RbAuF₆ in R3̄m | optPBE-vdW | hole effective mass (harmonic mean over directions) 3.952 m₀ | polycrystalline shear modulus in the Voigt-Reuss-Hill approximation 7.99 GPa | aggregate Young's modulus Y (VRH) 21.33 GPa | C11 41.57 GPa | C12 17.29 GPa
LiNa₃I₄ in I4̄2m | DFT (LDA) | hole effective mass (harmonic mean over directions) 1.153 m₀
cadmium metatantalate in Imm2 | DFT (r2SCAN) | hole effective mass (harmonic mean over directions) 1.971 m₀
In₃GaS₂Te₄ in P1 | TASK | hole effective mass (harmonic mean over directions) 0.524 m₀
magnesium metagermanate in R32 | DFT-PBEsol (remark: doubtful: two programs disagree under PBEsol) | hole effective mass (harmonic mean over directions) 2.498 m₀
RbNaNb₂O₆ in Pm | DFT-PBEsol (remark: doubtful: it relaxed to a cell whose proportions differ from the given one's by over 8%) | hole effective mass (harmonic mean over directions) 1.517 m₀
Al₆SbAs₅ in Cm | TASK | hole effective mass (harmonic mean over directions) 0.196 m₀
Ca₂TiPbO₆ in Fm3̄m | DFT-PBEsol (remark: doubtful) | hole effective mass (harmonic mean over directions) 1.136 m₀
Na₃LiH₄Te₄ in P1 | EV93 (remark: doubtful) | hole effective mass (harmonic mean over directions) 1.134 m₀
LiICl2 in R-3m | HSE03 (remark: doubtful) | hole effective mass (harmonic mean over directions) 2.085 m₀
RbCd₂BO₃Cl₂ in R32 | DFT-PBEsol | hole effective mass (harmonic mean over directions) 2.117 m₀ | polycrystalline shear modulus in the Voigt-Reuss-Hill approximation 8.55 GPa | aggregate Young's modulus Y (VRH) 22.82 GPa | C11 57.81 GPa | C12 24.17 GPa | C13 14.87 GPa
RbLi₇O₄ in P4̄3m | DFT (LDA) | hole effective mass (harmonic mean over directions) 2.277 m₀
ZrPbO4 in I-4m2 | DFT (LDA) | hole effective mass (harmonic mean over directions) 3.494 m₀
YLuPBiO₈ in I4̄m2 | DFT (r2SCAN) (remark: doubtful) | hole effective mass (harmonic mean over directions) 6.159 m₀
Rb5BrI4 in I4/mmm | DFT-PBEsol | hole effective mass (harmonic mean over directions) 1.216 m₀ | polycrystalline shear modulus in the Voigt-Reuss-Hill approximation 5.52 GPa | aggregate Young's modulus Y (VRH) 14.26 GPa | C11 18.47 GPa | C12 12.53 GPa
SrAs2Se2S2 in P1 | DFT-PBEsol (remark: doubtful) | hole effective mass (harmonic mean over directions) 1.071 m₀
Li2Na2ZrS3Se in P1 | DFT (r2SCAN) (remark: doubtful) | hole effective mass (harmonic mean over directions) 2.370 m₀
MgLu2HfO6 in R3 | DFT (LDA) (remark: doubtful) | hole effective mass (harmonic mean over directions) 1.302 m₀
Ba₄H₄IBr₃ in I4mm | DFT (r2SCAN) | hole effective mass (harmonic mean over directions) 0.901 m₀
LiTl₂AlF₆ in Fm3̄m | mBJ | hole effective mass (harmonic mean over directions) 2.622 m₀
CsRb₂Au₃Sb₂ in R3̄m | SCAN | hole effective mass (harmonic mean over directions) 0.427 m₀
In₃YSb₂Se₆ in Cm | DFT (r2SCAN) | hole effective mass (harmonic mean over directions) 0.987 m₀
CaMg₃Te₄ in Pm3̄m | DFT (r2SCAN) | hole effective mass (harmonic mean over directions) 0.312 m₀ | polycrystalline shear modulus in the Voigt-Reuss-Hill approximation 30.69 GPa | aggregate Young's modulus Y (VRH) 75.53 GPa | ω_max(Γ) of the simulation cell 223.0 cm^-1 | energy relative to the composition-weighted average of CaTe and MgTe in their Fm3̄m forms 45.44 meV atom⁻¹ | Poisson's ratio (Voigt–Reuss–Hill average) 0.231
Au₂AsPS₈ in C2 | DFT (r2SCAN) | hole effective mass (harmonic mean over directions) 1.683 m₀